First-principles data

AlCl3 [No. 12]; rev-vdW-DF2; hole eff. mass (directional harmonic avg.): 1.510 mₑ
AlFe2Co3 [No. 164]; MACE-MPA-0 (machine-learned potential); G_VRH: 106.0 GPa; modulus of elasticity (Hill average): 271.9 GPa; maximum zone-centre vibrational frequency of the computational cell: 346.8 cm^-1; formation energy referenced to the Pm-3m phases of FeCo and AlCo: 1.724 meV atom⁻¹
ThCr2Si2 [I4/mmm], neutral H interstitial, 25-atom cell, from the pure elements; SevenNet-0 (machine-learned potential); formation energy: -0.53 eV
ordered AlSb0.5As0.5 [No. 115], Ge_As, 1/8 substitution; PBE; a-axis length: 4.227 Å; unit-cell parameter c: 6.005 Å; average distance from the impurity site to the 4 nearest atoms: 2.501 Å; volume change per atom: 0.172 %
fluorite-type CoSi2(111) surface [No. 225], film thickness 15.3 Å; SevenNet-l3i5 (machine-learned potential); surface energy γ: 1.34 J m⁻²
Si2GeSn [R3m], neutral Si interstitial, 52-atom cell; PBE; max. displacement of host atoms: 0.123 Å
Mg3SSeTe(100) surface [No. 44], film thickness 8.5 Å; PET-MAD-S 1.6 (machine-learned potential); surface energy γ: 0.48 J m⁻²
OsGa3(001) surface [No. 136], film thickness 16.9 Å; r2SCAN; WF: 4.74 eV
AuCu2Sn3 [C2/m], (110) surface, 12.4 Å film; PBEsol; WF: 4.45 eV
ordered Sc0.8Al0.2N(010) surface [No. 71], film thickness 8.9 Å; r2SCAN; valence band maximum below the vacuum level: 3.80 eV
rutile TiO2(110) surface, film thickness 9.7 Å; PBE (remark: doubtful: it includes the strain energy of another functional's geometry); surface energy γ: 0.68 J m⁻² [experiment: TiO2 (rutile, P42/mnm): mean surface energy 2.2 J/m² (surface enthalpy)]
Nb2Cr2CN [P21/m], neutral Cr vacancy (next to 1 C), 24-atom cell, from the pure elements; PBEsol; formation energy: 3.33 eV
TaWS2Se2 [No. 156], neutral V_S (next to 3 W), simulation box of 24 atoms; PBE+D3(BJ); density of states N(E) averaged over approximately EF ± 0.4 eV: 0.412 states/eV per atom
ordered GaP0.5Sb0.5(11-20) surface [No. 156], film thickness 6.1 Å; PBE; valence band maximum below the vacuum level: 4.87 eV
ReMoS2Te2 [No. 156], Bi_Te (next to 3 Re), 1/8 substitution; PET-OMAD-S (machine-learned potential) (remark: doubtful: it includes the strain energy of another functional's geometry); substitutional energy: -0.07 eV
alpha-cristobalite SiO2(001) surface [No. 96], film thickness 7.0 Å; PBEsol; electron affinity (EA): 4.57 eV [experiment: SiO2 (phase not stated): electron affinity 0.9 eV]
In5GaAsP2Sb3 [Pm]; PBE+D4 (remark: doubtful: it includes the strain energy of another functional's geometry); formation energy referenced to the Pm phases of In5GaAs3Sb3 and In5GaP3Sb3: 4.104 meV atom⁻¹
Sn2GeZnO4 [No. 6], two-dimensional (2D) nanosheet, 2 layers thick; HSE06@PBE (remark: doubtful); valence band maximum below the vacuum level: 4.45 eV
NaAuSe(11-20) surface [No. 194], film thickness 4.4 Å; PET-OMAD-S (machine-learned potential); surface energy γ: 0.29 J m⁻²
Mg2PCl(11-20) surface [No. 156], film thickness 5.9 Å; HSE06@PBE; calculated min. direct gap: 1.886 eV
PdCoOS [R3m], N substituting for O, 1 in 7; PBEsol; substitutional energy: 2.66 eV
Sr2HfZrO6 [P4/mmm]; PBE; incompressibility: 158 GPa
W2Mo(110) surface [No. 67], film thickness 3.8 Å; EAM (force field); surface energy γ: 2.88 J m⁻²
In2GaAl2P5 [No. 8], neutral V_In (site 2 of 2), simulation box of 30 atoms; r2SCAN (remark: doubtful: the moment doesn't fit the electron count, so bands are partly filled on this k-mesh); net spin magnetisation per cell: 1.132 Bohr magnetons; maximum local spin moment: 0.331 Bohr magnetons
WMoAl10 [P312], neutral Al vacancy (site 3 of 5), 36-atom cell, from the pure elements; PBEsol; formation energy: 2.10 eV
Cd3SeTe2(100) surface [No. 119], film thickness 6.8 Å; HSE06@PBE; calculated min. direct gap: 2.066 eV
VWN2 [No. 44]; PBE; a-axis length: 2.826 Å; b-axis length: 5.517 Å; unit-cell parameter c: 4.875 Å; density ρ: 11.48 g cm⁻³; ⟨dNN⟩: 2.124 Å; minimum distance between any two atoms: 2.121 Å
ordered Al0.5Ga0.5P [No. 8]; PBEsol (remark: doubtful); electron effective mass m*: 0.35 mₑ
CdSnP2 [R3m]; PBE; a-axis length: 4.229 Å; unit-cell parameter c: 20.55 Å; density ρ: 4.589 g cm⁻³; ⟨dNN⟩: 2.533 Å; minimum distance between any two atoms: 2.477 Å [experiment: CdSnP2 (chalcopyrite, I-42d): density 4.86 g/cm³ (from lattice constants)]
HgZn2Se3 [Imm2]; HSE06@PBE; calculated min. direct gap: 1.296 eV
Cs4ZnCl6 [No. 229], Br_Cl, 1/18 substitution; PBE+D3 (remark: doubtful: it includes the strain energy of another functional's geometry); substitutional energy: 0.14 eV
TiVSi4(110) surface [No. 22], film thickness 8.1 Å; PBE; density of states N(E) averaged over approximately EF ± 0.2 eV: 0.670 states/eV per atom